Calculated properties

1. intermetallic RhAl4 (I4/m): PBEsol+DMFT long-time d-shell moment in the paramagnet (maximum over sites) 0.052 μB, largest instantaneous d-electron local moment 1.154 μB, mass enhancement factor 1.032
2. intermetallic NiZr (P21/m): PBEsol+DMFT long-time d-shell moment in the paramagnet (maximum over sites) 0.048 μB, largest instantaneous d-electron local moment 1.048 μB, mass enhancement factor 1.072